DFT results

| compound | space group | case | theory | remark | calculated E$_{gap}$ [eV] | measured |
|---|---|---|---|---|---|---|
| tetragonal Zn$_3$P$_2$ | - | (001) biaxial strain, ε = -1% | revPBE0 | - | 1.8 | unstrained Zn3P2 (P42/nmc): band gap 1.5 eV (300 K, direct) |
| LiBi2NbO6 | R3 | R3 order with 50% unlike pairs | HSE12s | - | 3.7 | - |
| ScCu | Pm$\bar{3}$m, no. 221 | using the ScAg cell parameters | SCAN | - | 0.0 | unstrained ScCu (CsCl type, Pm-3m): band gap 0 eV (a metal, no gap) |
| ordered GaP$_{0.2}$As$_{0.8}$ | Imm2, no. 44 | - | HSE03 | - | 1.5 | GaP0.2As0.8 (alloy, F-43m): band gap 1.65 eV (300 K, direct, electroreflectance) |
| MnNi2 | C2/m | +1.5% uniaxial strain along [010] | DFT (PBEsol) | - | 0.0 | - |
| C$_{14}$H$_{12}$N$_2$S$_4$ | P$\bar{1}$, no. 2 | under 2 GPa | HSE06+D3(BJ) | - | 1.6 | - |
| CsNa2SbSe4 | I-42m | - | vdW-DF-cx | - | 1.4 | - |
| Ga$_5$AlP$_2$Sb$_4$ | C2, no. 5 | (001) biaxial strain, ε = -0.8% | HSE06 hybrid DFT | - | 1.3 | - |
| Zr$_8$Ru$_3$Pd | P4/mmm, no. 123 | - | HSE03 | - | 0.0 | - |
| Mn$_2$PtPdNi$_2$ | P4/mmm, no. 123 | under 4 GPa | r2SCAN meta-GGA | - | 0.0 | - |
| Sr3PtAl2InSn2 | Amm2 | - | LAK | - | 0.0 | - |
| Ca4SnSiO8 | Cmmm | - | r2SCAN meta-GGA | doubtful: two programs disagree under PBEsol | 4.4 | - |